| Formula | System | Functional | Remark | ¹⁷O C_Q [MHz] |
|---|---|---|---|---|
| amorphous InGaZnO4 (cooled at 270 K/ps) | O atom (bonded to 2 In and 2 Zn; 3.75 Å from the defect) at an O vacancy (charge +2; the missing O was bonded to 2 In and 2 Zn; nearest metals Zn at 1.6 Å, Zn at 1.9 Å, In at 2.5 Å, In at 2.6 Å and Ga at 3.0 Å) | HSE06 on r2SCAN geometries | such values missed their lab check; a learned potential made the glass; includes a lasting rearrangement of the glass | 3.68 |